Simulation summary

amorphous InGaZnO4 (cooled at 270 K/ps), Zn atom (bonded to 5 O; 3.84 Å from the defect) at an O vacancy holding one H (charge -1; as H on metal; the missing O was bonded to 2 In and 2 Zn; nearest metals Zn at 1.7 Å, Zn at 1.9 Å, In at 2.7 Å, In at 2.7 Å and Ga at 3.2 Å) by LAK on r²SCAN geometries (remark: such values missed their lab check; a learned potential made the glass; metals trap two of the electrons, and in HSE06 such forms are almost never as stable as charge +1; includes a lasting rearrangement of the glass) → quadrupole coupling C_Q of ⁶⁷Zn 19.2 MHz